Calculated properties

SrCa2 [I4/mmm] | r2SCAN | density: 1.96 g/cm³
Hf3TiN4 [Pm-3m] | r2SCAN | density: 11.9 g/cm³
C18H10FeN6Pd [Pnnm] | r2SCAN+rVV10 | density: 1.85 g/cm³
In4Sn4Bi [I4/mmm] | r2SCAN | density: 7.65 g/cm³